Q: What does RPBE on rescaled PBEsol geometries give for cleavage through a sheet of Pt on Co sites in the (0001) plane of cobalt metal (Co) in P63/mmc (4.78 Pt per nm² or 1 per 4 primitive cells of the plane, neutral cell, cut between atomic planes 1.98 Å apart) (remark: the same calculation in PBEsol missed its lab check)?
A: The change in relaxed work of separation per Pt atom (bulk-to-surface segregation energy, negative if embrittling) is -0.54 eV and the relative change in relaxed cleavage energy compared with the pristine crystal is -10.4 %.